Simulation summary

1H-WS2 monolayer (free-standing) with two nearest-possible S vacancies on opposite faces, plus one Se atom, at the transition state for passing through by r²SCAN+rVV10 (remark: bonds of the sheet break open) -> largest harmonic wavenumber from the guest-only partial Hessian (sheet frozen) 327 1/cm, ω_harm of the guest (2nd highest mode, fixed sheet) 326 1/cm, 3rd highest guest frequency from a partial Hessian with the sheet frozen, negative if imaginary -118 1/cm
one CO2 molecule on suspended single-layer hexagonal BN containing an 16-atom vacancy of four rings fused as in pyrene, with 10 edge atoms each passivated by a single H, the relaxed defect's two sides differ, and one is called the upper, at the transition state for passing through by r²SCAN+rVV10 (remark: within the noise) -> 5th highest harmonic vibrational frequency of the guest with the sheet fixed 40 1/cm, 6th highest harmonic vibrational frequency of the guest with the sheet fixed 29 1/cm, 7th highest harmonic vibrational frequency of the guest with the sheet fixed 22 1/cm, harmonic wavenumber of the guest with the sheet held still (8th highest mode, negative if imaginary) -26 cm-1, imaginary wavenumber along the reaction path (frozen sheet) 52 1/cm